First-principles data

[r2SCAN ΔSCF on r2SCAN+rVV10 geometries] bare Rh(111), C atom (bonded to 3 H and N; one of 8 alike) of intact adsorbed Zr(NMe2)4, coverage 1.01 per nm² (remark: not checked against measurements): ΔBE(C 1s) vs. C bonded to 3 H and N in Zr(NMe2)4(g), after adding the work function Φ of the adsorbate-free surface = -0.29 eV, initial-state part of the C 1s shift (relative to C bonded to 3 H and N in gaseous Zr(NMe2)4, after adding the adsorbate-free surface's work function) = 2.02 eV, final-state (screening) part of the C 1s shift (relative to C bonded to 3 H and N in gaseous Zr(NMe2)4, after adding the adsorbate-free surface's work function) = -2.31 eV
[r2SCAN+rVV10] α-cristobalite SiO2(101) with 4.9 single silanols per nm², reaction O-Hf(OEt)3* + H2O → O-Hf(OH)(OEt)2* + EtOH (co-reactant's ligand exchange; following O-H* + Hf(OEt)4 → O-Hf(OEt)3* + EtOH; the grafted Hf is bonded to one O and one OH of the surface), 1.63 nm² cell: d(Hf-O) of the new bond, product = 1.95 angstrom, d(H-O) of the new bond, product = 0.98 angstrom
[HSE06 hybrid DFT] one N atom replacing one O atom in amorphous In-Zn oxide (In:Zn atomic ratio 1:2), first shell of the O site before the defect is introduced: Zn at 1.88 Å, In at 2.03 and 2.05 Å (remark: a learned potential made the glass; not checked against measurements, and a related check on crystals missed; a single hole may be bound too weakly; one site in one model): donor ionization energy (+/0) = 0.76 eV, charge-state transition level (0/-) under the CBM = 0.71 eV, charge-state transition level (+/0) referenced to the VBM = 1.26 eV, acceptor ionization energy (0/-) = 1.30 eV
[r2SCAN with a full core hole] In-Ga-Zn oxide (amorphous, 2:1:2 metal atomic ratio), O atom (of a hydroxyl; neighbours Ga at 1.88 Å (which has 4 O), Zn at 2.03 Å (4 O), Zn at 2.14 Å (6 O); H at 1.020 Å; 1.02 Å from the defect) at interstitial H (charge +1; as a hydroxyl; nearest metals Ga at 2.3 Å, Ga at 2.3 Å, Zn at 2.7 Å, In at 2.8 Å and Zn at 3.0 Å), 1 eV broadening applied, energy calibrant: measured ZnO peak (remark: such values missed their lab check; a learned potential made the glass): O K-edge absorption onset at a cross section of 0.25 Mb = 534.46 eV, center of gravity of the O K-edge absorption from 528 to 548 eV = 539.88 eV, O K-edge XAS peak position (1st of 3 peaks) = 536.4 eV, O K-edge absorption peak energy (2nd of 3 peaks) = 539.8 eV, O K-edge XAS peak energy E_peak (3rd of 3) = 546.9 eV